When Ni5Au3 (I4/mmm) is calculated with PBEsol, the magnetic moment is 0.32 μB per atom.
When Co6Fe (#166) is calculated with PBEsol, the magnetic moment is 1.71 μB per atom.
When WTiCo2O8 (#38) is calculated with PBE (remark: not the ground state), the magnetic moment is 0.66 μB per atom.
We ran LDA on hexagonal BaVS3 (P63/mmc) and found that its magnetic moment is 0.15 μB per atom.
When CoTe (#194) (at the lattice parameters of CrTe) is calculated with r2SCAN, the magnetic moment is 0.94 μB per atom.
We ran PBE on CoIr2Ru3 (#164) ([0001] axis strained uniaxially by +0.75%) and found that its magnetic moment is 0.22 μB per atom.
When CrAgS2 (#160) is calculated with PBEsol, the magnetic moment is 0.75 μB per atom.
We ran PBE+U on Na2NiCrF7 (Imma) and found that its magnetic moment is 0.46 μB per atom.